DFT results

Crystal & Symmetry & Case & Theory & Remark & Result \\
\hline
Cl/NH-terminated β-Si$_3$N$_4$(0001) (6.0 Cl/nm², 6.0 NH/nm²) & - & etch step (*N)2(*NH)SiCl + HF(g) → (*N)2(*NH)SiF + HCl(g) (HF replacing Cl), A$_{cell}$ = 1.50 nm² & rev-vdW-DF2//r²SCAN+rVV10 & r2SCAN+rVV10 missed its lab check on barriers & activation energy from the adsorbed state 1.53 eV; E(TS) − E(separated reactants) 1.36 eV; reverse activation barrier with respect to the adsorbed final state 2.10 eV \\
α-cristobalite SiO2(101) with 4.9 single silanols per nm² & - & reaction O-SiHMe2* + H → O-SiHMe(CH2)* + H2 (hydrogen abstraction by a radical; following O-H* + SiH2Me2 → O-SiHMe2* + H2; the grafted Si is bonded to one O of the surface), 1.63 nm² cell & HSE06-D3(BJ)//r²SCAN+rVV10 with a ωB97M-V cluster correction & not checked against measurements; no other adsorption site was searched & binding energy of the reactant to the surface (negative if bound) -0.04 eV \\
a free-standing (-111) film of 5 cation layers cut from monoclinic (P21/c) HfO2 & - & with 3 HCl taken up on each face per 44 Å² cell & r²SCAN+rVV10 & not checked against measurements & specific surface energy (mean of both faces, relative to the crystal and free HCl at 0 K) -0.2 J/m²; total energy referenced to the bulk monoclinic (P21/c) crystal and isolated HCl molecules at T = 0 K -50.6 meV per cation; integral adsorption energy per HCl, starting from the uncovered film (negative for exothermic uptake) -1.532 eV \\
alpha-Ga$_2$O$_3$ & - & antimony substituting for gallium, charge state 0, 1×10²⁰ defects per cm³ & r²SCAN + T-matrix and Boltzmann transport & this method missed its lab check & in-plane (⊥ c) lattice thermal conductivity at room temperature 13.9 W m-1 K-1; c-axis lattice thermal conductivity κ$_L$ at room temperature 14.2 W m-1 K-1 \\
elementary step H$_2$* + F* ⟶ HF* + H* on F-precovered Ir(111) at 7.8 F per nm² & - & slab cell with a surface area of 1.03 nm² & RPBE//rev-vdW-DF2 & an adsorbed state may be short-lived & E$_{TS}$ − E$_{IS}$, with the reactants adsorbed separately as the initial state 0.16 eV \\
amorphous indium gallium oxide with an atomic In:Ga ratio of 1:2 & - & O atom (bonded to 2 In and 2 Ga; 3.03 Å from the defect) at an O vacancy (charge 0; the missing O was bonded to 2 In and 2 Ga; nearest metals Ga at 1.8 Å, In at 1.8 Å, Ga at 2.2 Å, In at 2.8 Å and Ga at 3.5 Å) & r2SCAN meta-GGA & not checked against measurements; a learned potential made the glass; includes a lasting rearrangement of the glass; with the core hole its sign may differ & initial-state O 1s core-level shift (CLS) from the mean O binding energy in the defect-free film -0.18 eV; initial-state O 1s core-level shift (CLS) from the same atom's binding energy in the pristine structure -0.35 eV \\
(201)[010] symmetrical tilt grain boundary in C11b WSi$_2$ & - & - & DFT (PBEsol) & not checked against measurements; a lower structure may exist & work of separation of the interface 3.88 J/m² \\
amorphous In-Ga oxide (In:Ga = 1:5) & - & O atom (bonded to 1 In and 2 Ga; 3.31 Å from the defect) at an O vacancy holding one H (charge -1; as H on metal; the missing O was bonded to 3 Ga; nearest metals Ga at 1.6 Å, In at 1.8 Å, Ga at 2.1 Å, Ga at 3.1 Å and Ga at 3.4 Å) & LAK on r²SCAN geometries & such values missed their lab check; a learned potential made the glass; metals trap two of the electrons, and in HSE06 such forms are almost never as stable as charge +1 & C_Q (e²qQ/h) of ¹⁷O 4.63 MHz \\
monolayer PtS$_2$ sliding on monolayer HfS$_2$ from the antiparallel AbC AcB to the antiparallel AbC BaC configuration & - & registry given bottom first, anions in caps, strained to a shared lattice constant a & rev-vdW-DF2 & not checked against measurements & lattice constant 3.580 Å; change in the potential step ΔV = V(vacuum above) − V(vacuum below) -143.5 mV; out-of-plane 2D switchable polarisation (magnitude of ΔP$_z$/2) 0.635 pC/m \\
H/Si(001)-(2×1), H-covered everywhere but the reaction site & - & reaction SiHCl3(g) → SiCl3* + H* (dissociative adsorption; SiCl3 goes to the Si atom and H to the Ge atom) at the two atoms of one dimer (bare Si and bare Ge), in-plane supercell area 2.36 nm² & r²SCAN+rVV10 & - & change in activation energy on including ZPE, with the adsorbed state as the initial state -0.03 eV; ZPE(TS) − ZPE(separated reactants) -0.02 eV; zero-point energy correction to the adsorption energy before reaction 0.01 eV; zero-point energy correction to the reaction energy from the separated reactants to the product 0.01 eV \\
isolated Li⁰–Nb⁰ atom pair & - & lowest state found, impact parameter b = 0, vs. E$_{cm}$ & scalar-relativistic PBE0 & not checked against measurements & distance of closest approach r$_0$ at E = 1000 eV 0.3138 Å; distance of closest approach r$_0$ at E = 3000 eV 0.1803 Å \\
cleavage of the Si–O bond by aqueous H$_2$PO$_4$⁻ in the Si(OH)F$_2$-OSiH$_3$ cluster model of SiO$_2$ & - & 3 additional explicit water molecules, 1 M etchant, associative mechanism & r²SCAN-D4/SMD//B3LYP-D4 & this method missed its lab check & ΔG‡(25 °C, largest rise from reactants or any earlier minimum) 31.1 kJ mol⁻¹; log10 of the pseudo-first-order Eyring rate constant per bond in s⁻¹ at 25 °C and 1 mol/L etchant 7.3 \\
Li-Pt-Ga compound Li$_2$PtGa & F$\bar{4}$3m, cubic & cell and coordinates from the r²SCAN meta-GGA & PBEsol + Boltzmann transport with a constant relaxation time & the same calculation in r2SCAN missed its lab check on Hall coefficients for a constant mean free path; the mean Hall coefficient's sign depends on the scattering that is assumed & weak-field ordinary Hall coefficient at 295 K 0.618 ×10⁻¹⁰ m³/C \\
amorphous InGaZnO$_4$ generated with a cooling rate of 3 K/ps & - & O atom (bonded to 3 Ga; 2.69 Å from the defect) at an O vacancy holding one H (charge -1; as H on metal; the missing O was bonded to 2 Ga and 2 Zn; nearest metals Zn at 1.3 Å, Zn at 1.6 Å, Ga at 2.3 Å, In at 2.8 Å and Ga at 3.2 Å) & LAK on r²SCAN geometries & such values missed their lab check; a learned potential made the glass; it may ionize in a larger cell; metals trap two of the electrons, and in HSE06 such forms are almost never as stable as charge +1 & C_Q (e²qQ/h) of ¹⁷O 5.48 MHz \\
Ruddlesden-Popper Ca2HfO4 & - & stress-free & DFT-LDA & not checked against measurements & energy relative to 1 perovskite CaHfO3 + 1 rock-salt CaO 291.9 meV per formula unit \\
gas-phase reaction RhH(PF3)4 → RhH(PF3)3 + PF3 & - & - & a collision-limit estimate on r²SCAN-D4//PBE0-D3(BJ) & not checked against measurements & log10 of the upper-bound first-order rate constant (s⁻¹) in the high-pressure limit at 200 °C 4.8; log10 of the upper-bound first-order rate constant (s⁻¹) in the high-pressure limit at 300 °C 7.6; log10 of the upper-bound first-order rate constant (s⁻¹) in the high-pressure limit at 400 °C 9.5 \\
bare Cu(111) & - & reaction RuO4 → RuO4* (between the inhibitors) at a full inhibitor layer of benzenethiol (bound by PhSH → C6H5S* + ½ H2; 5.4 per nm²), less one molecule per cell,, 1.48 nm² cell & optB88-vdW//r²SCAN+rVV10 & not checked against measurements; the inhibitors move aside, over an unknown barrier; the top may be a constrained point on the way into the layer & apparent barrier (transition state vs. separated reactants) 0.03 eV \\
Si(001)-(2×1) with H on the surrounding sites and one subsurface Ga atom right under the reaction site & - & reaction SiHCl3(g) → SiHCl2* + Cl* (dissociative adsorption) at the two atoms of one dimer (bare Si and bare Si), in-plane supercell area 2.36 nm² & transition-state theory on RPBE//r²SCAN+rVV10 & r2SCAN+rVV10 missed its lab check on barriers & lg(r/s⁻¹) per free surface site, gas → TS, 1 Torr, 400 °C -4.6; lg(r/s⁻¹) per free surface site, gas → TS, 1 Torr, 600 °C -3.1; lg(r/s⁻¹) per free surface site, gas → TS, 1 Torr, 800 °C -2.2; lg(r/s⁻¹) per free surface site, gas → TS, 1 Torr, 1000 °C -1.5 \\
SiBr(a) → Br(a) + Si(a) on the (110) face of molybdenum precovered with silicon at 14.3 atoms/nm² & - & slab cell with a surface area of 1.12 nm² & RPBE//rev-vdW-DF2 & the surface itself rearranges; a lower path, on which other bonds change too, may exist; the clean surface's value is doubtful & change in apparent activation energy relative to the clean surface, both measured from the gas phase 1.82 eV \\
bare (0001) face of Ru & - & one impact of a neutral 25 eV F atom, θ$_i$ = 0° from the normal, aim point 0.1 Å off the topmost Ru, impact parameter b = 0.10 Å (top Ru) and 1.48 Å (Ru, 2.0 Å deep), T$_{slab}$ = 0 K, at peak projectile force F$_{max}$ & RPBE on r²SCAN geometries & not checked against measurements; one trajectory, not a mean & E$_{pot}$ relative to the resting slab plus the isolated projectile 21.55 eV \\
dissociative ionization of gaseous CaO by electron impact to give Ca + O⁺ + 2 e⁻ & - & - & CCSD(T)//ωB97X-D3(BJ) & not checked against measurements & thermodynamic energy threshold E$_{thr}$ at 0 K 17.44 eV \\
Si2 adsorbed on Si-terminated C54-TiSi2(111) & - & - & RPBE//rev-vdW-DF2 & the same calculation in rev-vdW-DF2 missed its lab check & formation energy relative to SiH$_4$(g) and H$_2$(g) 0.15 eV \\
rupture of the Hf–N bond of Hf(OH)$_3$-NH$_2$ (a molecular model of the oxidised surface of hafnium nitride) by the OH⁻ anion in water & - & 1 M etchant, +3 explicit H2O, hydrolytic cleavage & r²SCAN-D4/SMD//B3LYP-D4 & this method missed its lab check; includes the metal's uptake of water; the metal may hold too few waters & ΔG of the reactant complex vs. separated reactants (25 °C) -146.0 kJ mol⁻¹; ΔG$_{TS}$ relative to the free reactants for Hf–N bond scission at 25 °C -102.9 kJ mol⁻¹; ΔG$_{PC}$ relative to isolated reactants (T = 25 °C) -134.5 kJ mol⁻¹ \\
acac adsorbed on Ni/Si-terminated NiSi(111) & - & acac: acetylacetonate & rev-vdW-DF2 & - & q$_{ads}$ (Bader) -2.09 e; ΔΦ upon adsorption (1 adsorbate per 1.16 nm²) -0.50 eV; highest-frequency harmonic mode of the adsorbate 3068 1/cm \\
gaseous dmamp & - & name: 1-dimethylamino-2-methyl-2-propoxyl radical & PBE0-D3(BJ)//ωB97X-D3(BJ) & not checked against measurements & ionization energy without geometry relaxation 7.71 eV; AIE (cation rearranges) 4.85 eV; VEA 1.34 eV; vertical detachment energy of the anion 1.95 eV \\
zirconium atom replacing aluminum at the Σ3 [1$\bar{1}$0](111) symmetric tilt grain boundary in NiAl of CsCl type & - & one solute per 0.57 nm² of boundary area & r2SCAN meta-GGA & not checked against measurements & min E$_{seg}$ vs. substitutional solute in bulk NiAl (E$_{seg}$ < 0: segregation favored) -1.05 eV \\
zinc-blende InP & F-43m & B on P's site, charge -2, no free-carrier scattering, 1e20 defects/cm³ & PBEsol (partly with r²SCAN force constants) + T-matrix and Boltzmann transport & the same calculation in r2SCAN missed its lab check on dopants that give free carriers; the defect's scattering is probably a little low & lattice thermal conductivity suppression (1 − κ$_L$/κ$_L$,0) at room temperature 39 %; 300 K thermal resistivity rise due to defects 12 m K/kW \\
vanadium on Mo's site in free-standing monolayer MoS2 (2H) under 2% biaxial compression & - & - & rev-vdW-DF2 & a lower bound, as the guest's own compounds aren't counted; not checked against measurements & formation energy at q = 0 under molybdenum-rich conditions with body-centered cubic vanadium as the V source 0.27 eV; formation energy at q = 0 under sulfur-rich conditions with body-centered cubic vanadium as the V source -2.36 eV \\
H impurity in the Σ5 (001) twist GB of fcc Rh & - & one solute per 0.72 nm² of boundary area & r2SCAN meta-GGA & this method missed its lab check & lowest segregation energy, referenced to an interstitial site in bulk Rh (negative values favour segregation) -0.28 eV \\
CF$_2$ on an a-Al$_2$O$_3$ surface with an OH density of 7.2 nm⁻² & - & intact molecule, surface coverage 0.90 nm^-2 & RPA+rSE@PBEsol//r²SCAN+rVV10 & not checked against measurements; one small patch, and a learned potential made the glass; the surface is metastable, as it has a lower form; at best metastable, as a reacted form is lower in r2SCAN+rVV10; a bond of the surface opens & E$_{slab}$+ads − E$_{slab}$ − E$_{ads}$,free -0.95 eV \\
gas-phase reaction Rh(hfac)(C2H4)2 + H2 → RhH(C2H4)2 + Hhfac & - & hfac: hexafluoroacetylacetonato & transition-state theory on ωB97M-V//PBE0-D3(BJ) & not checked against measurements; the saddle lies below the separated products; oxidative addition wasn't searched & log10(k′/s⁻¹), with k′ the pseudo-first-order rate constant at 100 Pa co-reactant and 200 °C -8.0; log10(k′/s⁻¹), with k′ the pseudo-first-order rate constant at 100 Pa co-reactant and 300 °C -5.8; log10(k′/s⁻¹), with k′ the pseudo-first-order rate constant at 100 Pa co-reactant and 400 °C -4.2 \\
the aqueous oxidation of the Ge-H bond of Ge(GeH3)2F-H (a cluster model of germanium) by peracetic acid & - & 3 further explicit waters, etchant at 1 mol/L, multistep oxidation & ωB97M-V/SMD//B3LYP-D4 & this method missed its lab check; B3LYP-D4 and ωB97M-V disagree, so the saddle may be misplaced; probably too high, as this functional overestimates saddles with a long O-O bond; ωB97M-V's barriers for Ge and SiGe are far above those from measured etch rates & ΔG‡ component at 25 °C from the electronic energy in vacuum 73.5 kJ mol⁻¹; implicit-solvent correction to the activation free energy at 25 °C 1.7 kJ mol⁻¹; zero-point correction to the Gibbs free energy barrier at 25 °C -1.9 kJ mol⁻¹; thermal enthalpy component of the free energy barrier at 25 °C 2.7 kJ mol⁻¹; entropic contribution (−TΔS‡) to the Gibbs free energy of activation at 25 °C 48.8 kJ mol⁻¹ \\